{"compound": "Ba1 La2 O6 Pb1", "space_group": "R-3", "method": "DFT (PBEsol)", "E_onset (α = 10 μm⁻¹) [eV]": 2.914, "reflectivity at 589 nm [%]": 16.62, "index of refraction at 589 nm": 2.376, "optical extinction coefficient at a wavelength of 589 nm": 0.000, "index of refraction at 193 nm": 1.918, "optical extinction coefficient at a wavelength of 193 nm": 1.183}
{"compound": "tetrabromosilane", "space_group": "C2/c", "method": "mBEEF", "E_onset (α = 10 μm⁻¹) [eV]": 5.668, "reflectivity at 589 nm [%]": 7.191, "index of refraction at 589 nm": 1.733, "optical extinction coefficient at a wavelength of 589 nm": 0.000, "index of refraction at 193 nm": 2.193, "optical extinction coefficient at a wavelength of 193 nm": 0.198}
{"compound": "Al1 Bi1 O3", "space_group": "R3m", "method": "hybrid DFT (HSE06)", "E_onset (α = 10 μm⁻¹) [eV]": 4.830, "reflectivity at 589 nm [%]": 14.27, "index of refraction at 589 nm": 2.214, "optical extinction coefficient at a wavelength of 589 nm": 0.000, "index of refraction at 193 nm": 2.795, "optical extinction coefficient at a wavelength of 193 nm": 1.026}
{"compound": "BaHfAs2O8", "space_group": "P-3m1", "method": "DFT (r2SCAN)", "E_onset (α = 10 μm⁻¹) [eV]": 5.795, "reflectivity at 589 nm [%]": 8.058, "index of refraction at 589 nm": 1.793, "optical extinction coefficient at a wavelength of 589 nm": 0.000, "index of refraction at 193 nm": 2.362, "optical extinction coefficient at a wavelength of 193 nm": 0.525}